HISS gives vacant O site near the boundary between non-crystalline Y2O3 and non-crystalline SiO2 (site in the amorphous Y2O3 film, 4.3 Å off interface 1, CN = 3 (Y)) (remark: one site in one model; a lower structure may be missing; the same calculation in HSE06 missed its lab check) a Hubbard U of the defect level, U_eff, with q = +1 as the middle charge state of 0.64 eV. HISS gives an O vacancy near the interface of SiO2 deposited on the polar faces of Al0.25Ga0.75N (interface 1, a-SiO2 on the metal face of Al0.25Ga0.75N(0001), 2.6 Å into the SiO2, site coordinated by 2 Si) (remark: one site in one model; the same calculation in HSE06 missed its lab check) a Hubbard U of the defect level, U_eff, with q = +1 as the middle charge state of -0.87 eV. r2SCAN predicts that an interstitial H atom near the interface of HfO2 with GaN(0001) (N-face (000-1) GaN/amorphous HfO2 interface 2, 4.6 Å on the a-HfO2 side, bonded to 1 O in charge state +1, to 3 Hf in charge state -1) (remark: one site in one model; the H stays a proton, with its electrons on the stack's own atoms; not converged with the cell's size; the same calculation in HSE06 missed its lab check) has a Hubbard U of the defect level, U_eff, with q = 0 as the middle charge state of -1.92 eV. TASK predicts that Si on C's site near the interface of nitrided SiO2 on the polar faces of 4H-SiC (3.1 Å into the 4H-SiC from interface 2, the C face, (000-1), of 4H-SiC against nitrided SiO2, at a site bonded to 4 Si) (remark: one site in one model; includes a wider rearrangement of the stack; not converged with the cell's size; a broken-symmetry spin state; the same calculation in HSE06 missed its lab check) has a Hubbard U of the defect level, U_eff, with q = +3 as the middle charge state of 0.09 eV and a Hubbard U of the defect level, U_eff, with q = +2 as the middle charge state of -0.28 eV. HISS gives H interstitial near the interface between Al2O3 and In-terminated InAs(001) (2.0 Å into the InAs from interface 2, the lower cation-terminated (001) face of InAs against Al2O3, bonded to 1 As at charge +1, bonded to 1 In at charge -1) (remark: one site in one model; includes a wider rearrangement of the stack; not converged with the cell's size; the same calculation in HSE06 missed its lab check) a Hubbard U of the defect level, U_eff, with q = 0 as the middle charge state of -1.31 eV. HSE06 gives a near-interface C_Si defect in Al2O3/4H-SiC(0001) (site bonded to 3 C + 1 O, 1.0 Å into 4H-SiC from interface 1 on its Si face (0001) against Al2O3) (remark: one site in one model; includes a wider rearrangement of the stack; this method missed its lab check) a Hubbard U of the defect level, U_eff, with q = +1 as the middle charge state of -0.44 eV and a Hubbard U of the defect level, U_eff, with q = 0 as the middle charge state of 3.94 eV. HSE06 predicts that an interstitial H atom near the interface of an Al2O3 layer on Si(001) (7.9 Å into the Si from interface 2, lower (001) face of Si against Al2O3, bonded to 2 Si at charge +1 and to 1 Si at charge -1) (remark: one site in one model; its depth differs with its charge; this method missed its lab check) has a Hubbard U of the defect level, U_eff, with q = 0 as the middle charge state of -0.18 eV. TASK predicts that interstitial Cu near the interface of SiO2 on Si(001) (model 2) (2.7 Å into the Si from interface 1, bonded to 1 O + 6 Si at charge +1, bonded to 1 O + 1 Si at charge -1) (remark: one site in one model; includes a wider rearrangement of the stack; its depth differs with its charge) has a Hubbard U of the defect level, U_eff, with q = 0 as the middle charge state of -0.24 eV. HSE06 gives an interstitial H atom near the interface of a GeO2 layer on Ge(110) (site in a-GeO2 at 1.3 Å from interface no. 2, coordinated by 1 O in the +1 state and by 1 O in the -1 state) (remark: one site in one model; its rebonding leaves an atom further out short of a bond; the H stays a proton, with its electrons on the stack's own atoms; its depth differs with its charge; this method missed its lab check) a Hubbard U of the defect level, U_eff, with q = 0 as the middle charge state of -0.37 eV. HISS gives an O vacancy near the interface of amorphous ZrO2 on amorphous SiO2 (2.0 Å into the amorphous ZrO2 from interface 2, at a site bonded to 3 Zr) (remark: one site in one model; not converged with the cell's size; a lower structure may be missing; the same calculation in HSE06 missed its lab check) a Hubbard U of the defect level, U_eff, with q = +1 as the middle charge state of -0.41 eV. r2SCAN predicts that Na interstitial defect near the interface between SiO2 and the underlying Si3N4 (site in a-Si3N4 at 4.4 Å from interface no. 2, coordinated by 4 N in the +1 state and by 4 N in the -1 state) (remark: one site in one model; the same calculation in HSE06 missed its lab check) has a Hubbard U of the defect level, U_eff, with q = 0 as the middle charge state of -1.15 eV. HISS predicts that Zn substituting for Hf near the a-HfO2/a-InGa3Zn2O8 interface (site in the amorphous HfO2 film, 5.6 Å off interface 2, CN = 7 (O)) (remark: one site in one model; includes a wider rearrangement of the stack; involves a charge at which the stack's own anions bond to each other; not converged with the cell's size; the same calculation in HSE06 missed its lab check) has a Hubbard U of the defect level, U_eff, with q = +1 as the middle charge state of -1.09 eV, a Hubbard U of the defect level, U_eff, with q = 0 as the middle charge state of 1.39 eV and a Hubbard U of the defect level, U_eff, with q = -1 as the middle charge state of -0.64 eV. HSE06 gives an As vacancy near the interface of pseudomorphic Al0.25Ga0.75As on GaAs(001) (3.5 Å into the GaAs from interface 1, at a site bonded to 4 Ga) (remark: one site in one model; this method missed its lab check) a Hubbard U of the defect level, U_eff, with q = +2 as the middle charge state of -0.32 eV, a Hubbard U of the defect level, U_eff, with q = +1 as the middle charge state of 0.98 eV and a Hubbard U of the defect level, U_eff, with q = 0 as the middle charge state of -0.15 eV. HISS gives S at the O site near the interface of a-HfO2 on ML MoS2 (site in the amorphous HfO2 film, 1.2 Å off interface 1, CN = 3 (Hf)) (remark: one site in one model; includes a wider rearrangement of the stack; not converged with the cell's size; the same calculation in HSE06 missed its lab check) a Hubbard U of the defect level, U_eff, with q = +5 as the middle charge state of 0.26 eV, a Hubbard U of the defect level, U_eff, with q = +4 as the middle charge state of 1.81 eV, a Hubbard U of the defect level, U_eff, with q = +3 as the middle charge state of -1.61 eV and a Hubbard U of the defect level, U_eff, with q = +2 as the middle charge state of 1.18 eV. r2SCAN gives interstitial H near the interface of pseudomorphic Ge on Si(001) (6.8 Å into Si from interface 1, 2 Si bonds at q = +1, 1 Si bonds at q = -1) (remark: one site in one model; the same calculation in HSE06 missed its lab check) a Hubbard U of the defect level, U_eff, with q = 0 as the middle charge state of -0.15 eV. HISS gives nitrogen vacancy (V_N) in the vicinity of the Si3N4/GaN(1-100) interface (site in the amorphous Si3N4 film, 1.3 Å off interface 2, CN = 3 (Si)) (remark: one site in one model; the defect moves or rebonds away from this site; not converged with the cell's size; the same calculation in HSE06 missed its lab check) a Hubbard U of the defect level, U_eff, with q = +2 as the middle charge state of -0.16 eV and a Hubbard U of the defect level, U_eff, with q = +1 as the middle charge state of 2.48 eV.